Calculated properties

Task: estimate the PET-OMat-S (machine-learned potential) result for Li2CrOBr5 (Cm).
Answer: bulk modulus 10 GPa